Pd-doped Σ3 (111)[1-10] symmetric tilt grain boundary of fcc Cu (areal solute density 1/0.66 nm⁻²) was studied in GGA-PBEsol (remark: the same calculation in r2SCAN missed its lab check), where its solute segregation energy to the lowest-energy site from a substitutional site in bulk Cu (negative if bound) equals 0.02 eV.